HfSnGeSi3N8 in Pm by HSE06@PBE => computed VBM–CBM gap 3.24 eV